Computed values

When Y2TaO4(PO4) (space group I-4m2) is calculated with r2SCAN meta-GGA, the crystallographic density Dx is 5.36 g/cm^3, the energy above the lowest-energy combination of other phases is 88 meV/atom and the cohesive energy of the solid is 6.87 eV atom⁻¹.

We ran r2SCAN meta-GGA on NbOsIrZn (space group F-43m, No. 216) and found that its cell volume per atom is 14.8 Å^3/atom.

When a (101)-oriented surface of CuBe2GaSe4 (space group I-42m, No. 121) is calculated with r2SCAN meta-GGA, the γ_surf is 0.58 J m⁻².

We ran r²SCAN+rVV10 on the (0001) surface of PtSb2(PO4)2(P2O7)2 (space group R-3) and found that its depth of the valence band maximum below the vacuum level in semilocal DFT is 10.28 eV and its electron affinity Eea calculated with a semilocal XC functional is 8.93 eV.

When K2SbH (space group I4mm, No. 107) is calculated with r²SCAN+rVV10, the magnetic moment per atom is 0.00 μ_B/atom.

When Zn2Ti5O12 (space group P63mc) is calculated with HSE06 hybrid DFT, the calculated minimum vertical gap between the valence and conduction bands is 2.81 eV, the crystallographic density Dx is 4.48 g/cm^3 and the energy above the lowest-energy combination of other phases is 104 meV/atom.

We ran r²SCAN+rVV10 on the (001) surface of Sc5Te4Se4 (space group P2/m) and found that its E_vac − EF is 6.45 eV.

We ran r2SCAN meta-GGA on SmPd2Pb (space group Fm-3m, No. 225) and found that its E_form is -0.73 eV atom⁻¹.

When the (10-11) surface of Mo3Se4 (space group R-3) is calculated with r2SCAN meta-GGA (remark: on (10−11), N next to Mo, H to Se), the NH3 dissociation barrier starting from the gas-phase molecule at the r2SCAN level is 0.72 eV, the dissociation barrier of adsorbed NH3 (r2SCAN) is 1.99 eV, the energy of the NH3 dissociation transition state with the r2SCAN functional is 0.72 eV and the r2SCAN energy of NH3 fragments coadsorbed on neighboring sites is 0.47 eV.

When BaTa10C9 (space group P4/mmm, No. 123) is calculated with r2SCAN meta-GGA, the G-modulus is 58 GPa and the Young modulus is 154 GPa.

We ran HSE06 hybrid DFT on Sc2TaNbSi4O16 (space group P-4m2) and found that its bandgap calculated with spin–orbit coupling (SOC) is 4.49 eV.

We ran r2SCAN meta-GGA on CsLiCa2Tc2O10 (space group P4/nmm) and found that its magnetic moment per atom is 0.00 μ_B/atom.

We ran r²SCAN+rVV10 on BeGa2O4 (space group R-3, No. 148) and found that its crystallographic density Dx is 4.57 g/cm^3, its energy above the lowest-energy combination of other phases is 31 meV/atom and its cohesive energy of the solid is 5.42 eV atom⁻¹.

We ran G0W0 from r²SCAN, before the exciton on TlIn5GaO9F3 (space group P1, No. 1) and found that its one-shot GW bandgap before subtracting the exciton binding energy is 2.78 eV.

When a (10-10)-oriented surface of TaIr7 (space group P-6m2, No. 187) is calculated with r2SCAN meta-GGA, the γ_surf is 2.67 J m⁻².

We ran r²SCAN+rVV10, calibrated on RbNaBa5Sc4Sn4 (space group I4mm, No. 107) (element: Sn) and found that its IS (119Sn) is 1.80 mm/s.